LAK on r2SCAN geometries run on Ti-doped GaN (P63mc, 6.25% of Ga sites substituted, 2.7×10²¹ cm⁻³), q = 0 dopants in a periodic supercell, undoped-host r2SCAN lattice parameters, site symmetry Cs, scalar-relativistic (remark: not checked against measurements; another form is close in energy, and other methods may prefer it; dopant states pin the Fermi level, so the carrier count is an estimate) finished: first moment of the lowest majority-spin Ti d conduction-band level above the VBM = 3.21 eV, E_min(Ti d, majority spin, CB) − E_VBM = 3.10 eV, E_top − E_VBM of the lowest majority-spin Ti d resonance in the conduction band = 3.43 eV, occupation of the lowest majority-spin Ti d state in the CB = 95 %, share on Ti of the lowest majority-spin Ti d level in the conduction band = 84 %